With r2SCAN, we obtain for HgPtY (space group P-62m, No. 189) a net magnetic moment μ of 0.0 μB per atom.
Calculations on Zr8N5 (space group Pm) with r2SCAN yield a net magnetic moment μ of 0.0 μB per atom.
With r2SCAN+rVV10, we obtain for F7PdRu (space group Cccm, No. 66) a net magnetic moment μ of 0.0 μB per atom.
With r2SCAN, we obtain for Pt2ScSi (space group Cmcm, No. 63) a net magnetic moment μ of 0.0 μB per atom.
Calculations on Fe2IrNiPt (space group P4mm, No. 99) with r2SCAN (remark: the magnetic order is undecided) yield a net magnetic moment μ of 0.1 μB per atom.
Calculations on HRh3Ta (space group Pm-3m, No. 221) with r2SCAN yield a net magnetic moment μ of 0.0 μB per atom.
Calculations on Be2Os3Ru2Ti3 (space group R-3m, No. 166) with r2SCAN yield a net magnetic moment μ of 0.0 μB per atom.
Calculations on Co3Fe11Pd2 (space group Pm-3m, No. 221) with r2SCAN yield a net magnetic moment μ of 2.4 μB per atom.